Nb (110) deposited on Ru-terminated caesium chloride-type RuSi (111) / r2SCAN+rVV10 / interlayer distance at the interface: 1.96 Å